First-principles data

Within rev-vdW-DF2, the band of the N-C stretch of CH2 bonded to C and N (mixed with the rock of CH3 bonded to C; C-C stretch of CH3 bonded to C; the lower in wavenumber of 2 such; one mode per cell) at the reacting site before the step (O)2Hf(NEtMe)2* + H2O → (O)2Hf(NEtMe)(OH)* + HNEtMe (earlier: Hf(NEtMe)4 binds at O-H and loses NEtMe as HNEtMe, then the grafted group loses NEtMe as HNEtMe to another O-H) on SiO$_2$ (amorphous, surface OH: 4.1 nm⁻²) (supercell cross-section 1.5 nm²) (remark: one small patch, and a learned potential made the glass) is found to have a mean length of the stretching bonds of 1.460 Å.

The (Be$_{In}$ + Sn$_{In}$) complex in zinc-blende indium(III) phosphide (space group F$\bar{4}$3m, No. 216) (net charge 0 e) was studied in r2SCAN meta-GGA (remark: such values missed their lab check, which had only other elements; one k-point can split like atoms by about 0.3 eV), where its initial-state In 3d binding-energy shift from the perfect crystal (mean over 2 atoms 5.4 Å from the defect's centre) equals -0.07 eV, its initial-state In 3d binding-energy shift from the perfect crystal (one atom 6.1 Å from the defect's centre) equals -0.05 eV and its initial-state In 3d binding-energy shift from the perfect crystal (one atom 6.3 Å from the defect's centre) equals 0.17 eV.

the reaction Ir(EtCp)(chd)* → Ir(cyclo[CH2CHCHCHCHCH])(EtCp)* + H* on Ir(111) precovered with 5.0 O per nm² (1.61 nm² cell, chd: 1,3-cyclohexadiene) was studied in harmonic transition-state theory on rev-vdW-DF2 (remark: this method missed its lab check on clean surfaces' barriers; any barrier to entering the layer is left out; may be too fast, as any rise to the separated fragments isn't counted), where its log10 of the reaction probability per collision from the gas (300 °C, if the layer doesn't block it) equals 0.0.

The (Al$_{Hf}$ + Nb$_{Hf}$) complex in baddeleyite-type hafnium dioxide (charge -1, spin 1/2, about C1 symmetry, nucleus: Nb with 7 O at 2.02 to 2.25 Å, part of the defect and with the most spin) was studied in PBEsol on HSE06 geometries (remark: transition-metal guests' couplings missed their lab check; much of the isotropic part may be the PAW potential's error; the PAW potential put a test molecule's isotropic part far off; the orbital term is left out, and may be large), where its isotropic ⁹³Nb hyperfine coupling a equals -139 MHz.

The point defect Pd$_{Al}$ in sapphire (aluminium oxide) (charge 0, spin 1/2, about C1 symmetry, nucleus: O with 4 Al at 1.85 to 1.98 Å, 4.7 Å from the atom with the most spin) was studied in PBEsol on HSE06 geometries, where its isotropic ¹⁷O hyperfine coupling a equals -4.17 MHz, its axial ¹⁷O hyperfine coupling b (A∥ = a + 2b) equals -1.82 MHz, its quadrupole coupling eQVzz/h of ¹⁷O equals 2.58 MHz and its net spin on the atom (in its Voronoi cell) equals 0.011 electrons.

the gas-phase dissociative electron attachment e⁻ + SiMe2(OtBu) → SiMe2 + OtBu⁻ was studied in CCSD(T)//ωB97X-D3(BJ) (remark: not checked against measurements), where its thermochemical threshold energy at 0 K equals 1.96 eV.

Within optB88-vdW//rev-vdW-DF2, MoO$_2$Cl$_2$ adsorbed on Cl-precovered Mo(321) with 7.2 Cl atoms per nm² (cell cross-section 1.11 nm^2) (remark: the same calculation in rev-vdW-DF2 missed its lab check on clean surfaces; the layer rearranges into a higher form than its reference, and a lower one may exist) is found to have an adsorption energy (negative if bound) of -3.16 eV.

Within PBEsol ΔSCF on r2SCAN+rVV10 geometries, a C atom (in a molecule with no bond to the surface; bonded to 3 H and C; one of 2 alike) of intact adsorbed AlMe2(OiPr) on Ru(0001)-(1×1)-H with H in all fcc hollows (0.99 nm⁻² coverage) (remark: not checked against measurements; at best metastable, as a reacted form is lower) is found to have a core-level C 1s binding-energy shift (relative to C bonded to 3 H and C in gaseous AlMe2(OiPr), after adding the adsorbate-free surface's work function) of -1.33 eV.